DFT results

| formula | space group | method | ΔE<sub>f</sub> [eV atom⁻¹] |
|---|---|---|---|
| Ni<sub>13</sub>CoIr<sub>2</sub> | P4/mmm | DFT-PBEsol | 0.12 |